{"formula": "MnFe3CoNi", "sg": "P4mm, no. 99", "case": "(110) slab, 6.9 Å thick layer", "xc": "PBEsol", "remark": "doubtful", "work function [eV]": 4.72}
{"formula": "Sc6Sb3AsSe2", "sg": "C2/m, no. 12", "case": "(010) slab, 5.9 Å thick layer", "xc": "TASK", "work function [eV]": 3.33}
{"formula": "Fe3As", "sg": "P63/mmc, no. 194", "case": "(10-10) slab, 4.3 Å thick layer", "xc": "mBEEF", "work function [eV]": 4.39}
{"formula": "TiNi2Cu", "sg": "P4/mmm, no. 123", "case": "(110) slab, 10.7 Å thick layer", "xc": "vdW-DF3-opt1", "work function [eV]": 4.80}
{"formula": "Sc3RhCo2Ge3", "sg": "Amm2", "case": "(010) surface, 5.5 Å film", "xc": "r2SCAN+rVV10", "work function [eV]": 3.52}
{"formula": "Ir2CoZn", "sg": "I-4m2", "case": "(100) surface, 9.2 Å film", "xc": "HSE06", "work function [eV]": 4.92}
{"formula": "Ir6NiGa5", "case": "(001)-oriented slab, ~13 Å thick ({110} of the parent cubic lattice)", "xc": "TM", "remark": "doubtful", "work function [eV]": 5.06}
{"formula": "MgSc2Zn", "sg": "P4/mmm, no. 123", "case": "(110) slab, 4.7 Å thick layer", "xc": "HISS", "work function [eV]": 3.54}
{"formula": "Ni2GeSi", "sg": "P21/m, no. 11", "case": "(001) slab, 5.7 Å thick layer", "xc": "PBEsol", "work function [eV]": 4.37}
{"formula": "TaSn2S2Se4", "sg": "C2/m, no. 12", "case": "2D form, 2 monolayers", "xc": "rev-vdW-DF2", "work function [eV]": 5.58}
{"formula": "FeZn2", "sg": "I41/amd, no. 141", "case": "(001) slab, 21.8 Å thick layer", "xc": "HSE06", "remark": "doubtful", "work function [eV]": 4.29}
{"formula": "η-manganese(II) nitride", "case": "(110) slab, 4.0 Å thick layer", "xc": "HSEsol", "remark": "not the ground state", "work function [eV]": 4.05}